Computed values

## hydroxylated α-cristobalite SiO2(101) (single silanols, 4.9 OH/nm²), band of the O-H stretch of weakly hydrogen-bonded OH bonded to Si (the 3rd highest in wavenumber of 3 such; one mode per cell) at the reacting site after the step Zr-O-H* + HfCl4 → Zr-O-HfCl3* + HCl (earlier: ZrCl4 binds at O-H and loses Cl as HCl, then H2O replaces the grafted group's Cl with OH, releasing HCl (three times)), cell covering 1.6 square nanometres
rev-vdW-DF2 results
remark: the product may have lower forms
mean bond distance of the stretching bonds: 0.983 Å

## formation of solid ZrSi2 from gaseous Zr(N(CH3)2)4 and 2 SiH3CH3 with 4 CH3NCH2, 4 H2 and 2 CH4 as gaseous by-products
optB88-vdW//rev-vdW-DF2 results
remark: this method missed its lab check, putting depositions too far uphill
reaction energy (electronic): 4.06 eV
ΔG_rxn (200 °C, each gas at 1 bar): -0.74 eV
ΔG_rxn (300 °C, each gas at 1 bar): -1.61 eV
ΔG_rxn (400 °C, each gas at 1 bar): -2.48 eV

## the gas-phase protolysis GaH2(C2H5) + H2 → GaH3 + C2H6
transition-state theory with Eckart tunneling on CCSD(T)//ωB97X-D3(BJ) results
remark: the same calculation in ωB97M-V missed its lab check on rates; its basis overbinds saddles with such heavy atoms, so the barrier is probably too low
log₁₀ of the rate coefficient in cm³ molecule⁻¹ s⁻¹ at 100 °C in the high-pressure limit: -29.5
log₁₀ of the rate coefficient in cm³ molecule⁻¹ s⁻¹ at 200 °C in the high-pressure limit: -26.0
log₁₀ of the rate coefficient in cm³ molecule⁻¹ s⁻¹ at 300 °C in the high-pressure limit: -23.6
log₁₀ of the rate coefficient in cm³ molecule⁻¹ s⁻¹ at 400 °C in the high-pressure limit: -21.9

## oxygen vacancy (V_O) in amorphous indium yttrium oxide with In:Y = 5:1, O site coordinated to 3 In, mean of 5 sites
HSE06 results
remark: a learned potential made the glass; not checked against measurements
lowest single-hop vacancy migration barrier, charge +2: 0.70 eV

## aqueous-phase acidic Si–Br hydrolysis with H3O⁺ in a Si(SiH3)3–Br cluster representing silicon after halogen etching, with 6 extra explicit water molecules and 1 M etchant, via an associative route
B3LYP-D4/C-PCM results
remark: this method missed its lab check; probably too high, as the hydronium must stay beside the bond
Gibbs free energy at 25 °C of the upper point relative to the lower point (points taken from the ωB97M-V barrier): 44.3 kJ mol⁻¹

## AuAl2 [Fm-3m], Br trapped at a vacancy of Au, Br next to 8 Al, including the vacancy's formation, Br taken from HBr with release of H2, removed Au referred to the pure element
RPBE on rescaled r²SCAN geometries results
remark: not checked against measurements
energy of solution ΔE_sol (ZPE not included): 3.65 eV
solution energy E_sol with r²SCAN ZPE: 3.64 eV

## (111) CdF2 surface, top Cd atom (originally bonded to 7 F) carrying 2 CO, simulation cell with a 1.50 nm² cross-section parallel to the surface
r²SCAN+rVV10 results
remark: a state may be metastable
q_Bader(Cd): 1.42 e
total Bader charge of the ligands: 0.10 e
outward displacement Δz of the cadmium atom: 1.43 Å
minimum Cd-surface bond length: 2.10 Å
number of bonds still linking the Cd atom to the surface: 4

## SiH2I2/Si-terminated NiSi2(111) with an Cl precoverage of 8.7 nm⁻², 1.15 nm² of surface per periodic cell
r²SCAN+rVV10//rev-vdW-DF2 results
remark: the same calculation in rev-vdW-DF2 missed its lab check on clean surfaces; the surface itself rearranges
adsorbate binding energy (negative = attractive): -0.38 eV
change in adsorbate binding energy from the clean surface (positive = weakened, negative = strengthened): 0.16 eV

## ordered Hf0.5Zr0.5O2 [Pc], complex of a W substitutional on Hf and a N substitutional on O, polar orthorhombic phase, Hf and Zr in alternate (001) planes, charge -1, spin 1, on the O site with 2 Hf and 2 Zr at a mean 2.19 Å, about C1 symmetry, nucleus: Hf with 6 O at 2.06 to 2.24 Å and 1 N at 2.19 Å, 3.42 Å from the atom with the most spin
HSE06 results
spin-up minus spin-down electron count in the atom's Voronoi cell: 0.010 electrons
site-projected net spin of s character (PAW sphere): 0.001 electrons
integrated p spin density inside the atomic PAW sphere: 0.001 electrons
integrated d spin density inside the atomic PAW sphere: 0.009 electrons

## fluorinated α-Al2O3(0001), with 15.3 bridging F per nm², then modified (O replaced by 2 F: 2.2 per nm²), recoil ejection of AlF from the surface, kick along the outward normal to the group AlF as a whole, which has 4 Al-F bonds to the surface and whose Al lies 1.34 Å below the highest atom, 1.37 nm² cell at 0 K, one trajectory after a recoil of 13.36 eV, the departing fragment being the kicked atoms with any ligands that hung on them, less any that have broken away
r²SCAN molecular dynamics results
restoring force acting on the outgoing fragment, t = 7.25 fs: 5.13 eV/Å
restoring force acting on the outgoing fragment, t = 14.82 fs: 5.45 eV/Å
restoring force acting on the outgoing fragment, t = 23.25 fs: 5.29 eV/Å
restoring force acting on the outgoing fragment, t = 35.69 fs: 4.00 eV/Å
restoring force acting on the outgoing fragment, t = 48.05 fs: -2.45 eV/Å
restoring force acting on the outgoing fragment, t = 61.67 fs: 2.65 eV/Å

## a-In–Ga–Zn–O with cation ratio In:Ga:Zn = 2:1:1, Zn atom (bonded to 4 O; 3.38 Å from the defect) at interstitial H (charge -1; as a hydroxyl; nearest metals Zn at 2.6 Å, In at 2.7 Å, In at 3.0 Å, In at 3.1 Å and In at 3.1 Å)
LAK on r²SCAN geometries results
remark: such values missed their lab check; a learned potential made the glass; metals trap two of the electrons, and in HSE06 such forms are almost never as stable as charge +1; includes a lasting rearrangement of the glass
QCC C_Q for Zn-67: -15.4 MHz

## β-silicon nitride [P6_3/m], complex of a Hf substitutional on Si and a Hf substitutional on Si, charge 0, atom: N with 1 Si at 1.67 Å and 2 Hf at 1.98 Å, 2.0 Å from the defect
r2SCAN results
net Bader charge on N in the ground state: -1.89 e
defect-induced change in the Bader charge on nitrogen: 0.42 e

## amorphous In-Ga mixed oxide with a molar In-to-Ga ratio of 2:1, O atom (neighbours Ga at 1.98 Å (which has 5 O), In at 2.14 Å (5 O), In at 2.18 Å (6 O), In at 2.27 Å (6 O)), pristine structure from quench run 8, 1 eV line broadening, absolute energy scale set by the measured peak of ZnO
LAK with a full core hole on r²SCAN geometries results
remark: such values missed their lab check; a learned potential made the glass
O K-edge onset energy (σ = 0.25 Mb): 531.81 eV
normalized first moment of the O K-edge XAS spectrum over 528–548 eV: 538.58 eV
photon energy of the 1st of 3 absorption maxima at the oxygen K edge: 533.4 eV
E_peak (O K-edge XAS, 2nd of 3 peaks): 537.5 eV
energy position of peak 3 of 3 in the O K-edge absorption spectrum: 540.3 eV

## adsorbate-free Mo (110) facet, C atom (in CO; bonded to O, and to 3 Mo of the surface) of the adsorbed product of the step CCTBA → CO* + C11H10Co2O5* (CCTBA dissociates at its Co-C bond), coverage 0.89 × 10¹⁴ cm⁻²
r²SCAN+rVV10 results
remark: the product may have lower forms
internuclear distance of the carbon-oxygen bond: 1.26 Å
minimum adsorbate–substrate bond length d(C–Mo): 1.95 Å
C-Mo bond length to surface (max): 2.33 Å
height along the surface normal, measured from the adsorbate-free slab's topmost heavy atom: 1.5 Å

## wurtzite-type ZnO containing Zr at 4.17% of cation sites and charge-balancing cation vacancies at 4.17% of cation sites, 0 GPa, Zn44Zr2O48 quasirandom supercell, single configuration
HSE06 results
remark: not checked against measurements
kt2 (electromechanical coupling): 4.4 %

## a-In–Ga–Zn–O with cation ratio In:Ga:Zn = 1:4:1, Zn atom (bonded to 4 O; 3.72 Å from the defect) at interstitial H (charge -1; as a hydroxyl; nearest metals Ga at 2.4 Å, Ga at 2.5 Å, Ga at 2.6 Å, Ga at 3.0 Å and In at 3.1 Å)
LAK on r²SCAN geometries results
remark: such values missed their lab check; a learned potential made the glass; metals trap two of the electrons, and in HSE06 such forms are almost never as stable as charge +1
QCC C_Q for Zn-67: 26.4 MHz

## AlN (aluminum nitride) [P6_3mc], Al-site C at a c-type TSD, b = [0001], line direction [0001], lowest-energy core found, one defect every 10.0 Å along the line
r2SCAN results
remark: not checked against measurements
ε(+1/-1) − E_VBM,bulk at the core: 2.69 eV
ε(+1/0) − E_VBM in the bulk: 3.25 eV
ε(0/-1) − E_VBM in the bulk: 3.44 eV

## PtSSe (S-Pt-Se from the bottom) on HfS2 bilayer as its top layer slides from the AbC AcB into the AbC BaC stacking, anion positions in capital letters, lowest plane first, strained to remove the lattice mismatch
r²SCAN+rVV10 results
remark: not checked against measurements
lattice constant: 3.617 Å
biaxial lattice strain on HfS2: -0.29 %
biaxial strain imposed on the PtSSe (S-Pt-Se from the bottom) layer: 0.28 %
absolute electrostatic potential step across an isolated PtSSe layer on this lattice: 0.737 V
change in the potential step ΔV = V(vacuum above) − V(vacuum below): -109.8 mV
switchable out-of-plane polarization P_2D (half the absolute change in dipole per area): 0.486 pC/m

## gaseous BO(OH), name: hydroxooxoboron
binary-encounter-Bethe (BEB) theory on G0W0 levels//ωB97X-D3(BJ) results
remark: not checked against measurements
electron-impact total ionization cross section (TICS) at 200 eV: 4.24 Å²
electron-impact total ionization cross section (TICS) at 500 eV: 2.66 Å²
electron-impact total ionization cross section (TICS) at 1000 eV: 1.65 Å²

## InAs (indium arsenide), Ni substitutional on In, neutral defect with 3 unpaired electrons
PBEsol results
remark: from a small supercell, whose images affect the defect strongly
distance between Ni and its nearest As neighbour: 2.34 Å
Ni–As distance (2nd to 4th nearest As atoms): 2.34 Å

## MoO2Br2* → MoO2Br* + Br* step on Si-terminated t-MoSi2(112) at a CH3 precoverage of 6.5 nm⁻², 1.24 nm² of surface per periodic cell
r²SCAN+rVV10//rev-vdW-DF2 results
remark: the same calculation in rev-vdW-DF2 missed its lab check on clean surfaces' barriers; the surface itself rearranges; the layer rearranges into a higher form than its reference, and a lower one may exist; it may split as it lands; the layer has a lower arrangement that the search missed; the saddle has no imaginary mode on a rigid slab; may include a further rebuilding of the surface
barrier height from the adsorbed reactant to the transition state: 0.47 eV

## clean m-HfO2(001), surface Hf atom (bonded to 5 O, and to N of the adsorbate; 0.6 Å below the adsorbate-free surface's top heavy atom; one of 2 alike) beside reacted Ta(NMe2)5 (split into C8H24N4Ta (on Hf and O) and C2H6N (on Hf)), coverage 0.95 × 10¹⁴ cm⁻²
HSE06 ΔSCF on r²SCAN+rVV10 geometries results
remark: its lab check passed, but had no case like this; the surface is metastable, as it has a lower form; includes a rearrangement of the slab; its calibration, in a metal, may not carry over; other products may be lower; less sure for a transition metal in a compound
Hf 4f7/2 binding energy (referenced to the vacuum level of the adsorbate-free surface, calibrated to one measured line): 21.61 eV

## monoclinic zirconia [P2_1/c], complex of a Ga substitutional on Zr and an Al substitutional on Zr, charge -1, spin 1/2, about C1 symmetry, nucleus: Zr with 7 O at 2.05 to 2.28 Å, 3.44 Å from the atom with the most spin
r²SCAN on HSE06 geometries results
remark: this charge is never the stable one
⁹¹Zr nuclear quadrupole coupling constant (NQCC): -25.6 MHz
spin-up minus spin-down electron count in the atom's Voronoi cell: -0.001 electrons

## reaction Cu(CH3C(O)CHC(CH2)O)(acac)* → Cu(acac)* + CH3C(O)CHC(CH2)O* on Al/Cu-terminated θ-CuAl2(101), acac: acetylacetonate
optB88-vdW//rev-vdW-DF2 results
remark: this method puts whole depositions too far uphill
reaction energy with each species adsorbed separately: -0.50 eV

## Al3Zr (zirconium trialuminide) [I4/mmm], unsupported (001) film with a thickness of 2.8 nm, made, D0_23 structure, 19-layer slab, both surfaces Al-terminated, cut plane 2.14 Å above the next mixed Al/Zr layer
PBEsol on rescaled r²SCAN geometries results
remark: not checked against measurements
formation energy per atom relative to the bulk compound at 0 K (chemical potential of excess atoms taken from aluminum metal): 0.109 eV atom⁻¹
0 K surface excess energy per nominal area with a metallic Al reservoir for off-stoichiometric atoms: 1.43 J m⁻²

## oxidation in aqueous solution of the Si-Si bond in Si(OH)-Si at a corner atom of a ten-silicon-atom cage capped with H, mimicking a (111) face, by H2O2 together with NH3, 3 extra waters included explicitly, relative to the preassociated etchant at 1 M, multistep oxidation path
ωB97M-V/SMD//B3LYP-D4 results
remark: this method missed its lab check
relative Gibbs energy of the pre-reactive complex (25 °C, separated reactants as zero): 16.2 kJ mol⁻¹
free energy of the Si–O bond-forming transition state TS1 relative to the isolated reactants at 25 °C: 44.6 kJ mol⁻¹
free energy of intermediate 1 (adduct) at 25 °C with respect to the separated reactants: 31.7 kJ mol⁻¹
ΔG(separated reactants → Int2) at 25 °C, with the bond cleaved and a new substituent on the central atom: 55.0 kJ mol⁻¹
product-complex free energy at 25 °C, referenced to the free reactants: -485.0 kJ mol⁻¹

## Ta2AlC [P6_3/mmc], Y substitutional on Al
PBEsol on r²SCAN geometries results
remark: not checked against measurements
Y impurity formation energy, referenced to bulk Y and bulk Al: 1.82 eV

## lithium and aluminum co-doped zinc blende ZnO, 4.17 at.% Li and 4.17 at.% Al on the cation sublattice, 0 GPa, Zn44Li2Al2O48 quasirandom supercell, single configuration
r2SCAN results
remark: not checked against measurements
relative energy with respect to the wurtzite phase: 24.9 meV per formula unit

## SiH2CH3 adsorbed on Si-terminated NbSi2(10-12) precovered with 16.9 Nb per nm², 1.53 nm² cell
RPBE//rev-vdW-DF2 results
remark: the same calculation in rev-vdW-DF2 missed its lab check on clean surfaces; the surface itself rearranges; the layer rearranges into a lower form than its reference; an adsorbed state may be short-lived; the layer is metastable
ΔE_form with CH4, SiH4 and H2 gases as the energy reference: -1.16 eV
change in adsorbate binding energy from the clean surface (positive = weakened, negative = strengthened): -1.09 eV

## gas-phase dissociative ionization e⁻ + SnMe(NMe2)2 → SnMe(NMe2) + NMe2⁺ (rearranged) + 2 e⁻
r²SCAN-D4//ωB97X-D3(BJ) results
remark: not checked against measurements
thermochemical threshold at 0 K: 7.01 eV

## the aqueous cleavage of the Si-N bond of Si(NH2)2(OH)-N(SiH3)2 (a cluster model of silicon nitride) by water (helped by NH3), 3 further explicit waters, etchant at 1 mol/L, associative path
r²SCAN-D4/SMD//B3LYP-D4 results
remark: this method missed its lab check
relative Gibbs energy of the pre-reactive complex (25 °C, separated reactants as zero): 11.7 kJ mol⁻¹
Gibbs free energy of the first transition state (Si-O bond formation and 2 H transfers) relative to the separated reactants at 25 °C: 43.6 kJ mol⁻¹
free energy ΔG of the reaction intermediate referenced to infinitely separated reactants (adduct, 25 °C): 2.6 kJ mol⁻¹
free energy of the second transition state (Si–N bond breaking) relative to the isolated reactants at 25 °C: 54.3 kJ mol⁻¹
product-complex free energy at 25 °C, referenced to the free reactants: -31.9 kJ mol⁻¹

## Ta5N6 [P6_3/mcm], hydrogen trapped by the tantalum vacancy, lowest-energy Ta site, H coordinated to 1 N
r2SCAN results
remark: the real crystal is probably full of vacancies, unlike this ideal one
shortest hydrogen-nitrogen distance: 1.04 Å
distance from H to the nearest occupied ideal N lattice site: 1.04 Å
H displacement from the center of the nearest Ta vacancy: 1.5 Å